Calculated properties

r²SCAN run on TlBa4In3O10 (Pma2), (001) surface (remark: may be polar) finished: surface energy γ = 1.1 J m⁻²
PBEsol run on Ag₈BeCa₃O₄₈V₁₆(101) surface (P1) finished: surface energy γ = 0.5 J m⁻²
r²SCAN run on PdScZr(001) surface (P4/nmm) finished: surface energy γ = 1.1 J m⁻²
r²SCAN run on Mg4Ni3O8 (I4/mmm), (110) surface (remark: may be polar) finished: surface energy γ = 1.2 J m⁻²
r²SCAN+rVV10 run on Rh₄SbSc₃Te₃Ti(210) surface (P4̄3m) (remark: may be polar) finished: surface energy γ = 1.6 J m⁻²
r²SCAN run on As₁₅CuGa₁₅I(100) surface (Cm) (remark: may be polar) finished: surface energy γ = 0.6 J m⁻²
r²SCAN run on AgAl₃Sc(131) surface (Cmmm) finished: surface energy γ = 1.1 J m⁻²
r²SCAN run on Ca5Au2Tl4 (Pbam), (320) surface finished: surface energy γ = 0.8 J m⁻²
r²SCAN+rVV10 run on Lu6Mg3O2N2Se6F2 (P-1), (-212) surface finished: surface energy γ = 0.8 J m⁻²
r²SCAN+rVV10 run on AuCu₃I₄(111) surface (P4̄3m) finished: surface energy γ = 0.2 J m⁻²
r²SCAN run on As₂CaMgZn(101̄2) surface (P3m1) finished: surface energy γ = 0.7 J m⁻²
PBEsol run on BiRh₂Zr(112) surface (I4/mmm) finished: surface energy γ = 1.1 J m⁻²
r²SCAN run on Co₃MnSiV(202̄5) surface (R3m) finished: surface energy γ = 2.4 J m⁻²
r²SCAN run on CaO₆Ta₂(211) surface (Pbcn) finished: surface energy γ = 1.1 J m⁻²
r²SCAN+rVV10 run on MgN₃RbW(010) surface (Cmcm) finished: surface energy γ = 1.0 J m⁻²
r²SCAN+U run on MgMo₂O₄(100) surface (Fd3̄m) finished: surface energy γ = 1.7 J m⁻²
r²SCAN run on GeMg₆O₈(001) surface (Cmcm) finished: surface energy γ = 1.1 J m⁻²
r²SCAN run on BiO₆RuTi(0001) surface (P312) (remark: may be polar) finished: surface energy γ = 1.2 J m⁻²
r²SCAN run on Tc₂TiV₂(105) surface (P4/mmm) finished: surface energy γ = 2.9 J m⁻²
r²SCAN run on SbSiZr(001) surface (I4/mmm) finished: surface energy γ = 1.0 J m⁻²
r²SCAN run on MgTiGa2B3 (R-3m), (0001) surface finished: surface energy γ = 0.5 J m⁻²
r²SCAN run on trirutile O₆Ta₂Zn(100) surface finished: surface energy γ = 1.1 J m⁻²
r²SCAN run on As₂HfO₇(001) surface (P2₁) finished: surface energy γ = 0.8 J m⁻²
r²SCAN run on LaLi₂N₃Si(111̄) surface (C2/m) finished: surface energy γ = 0.7 J m⁻²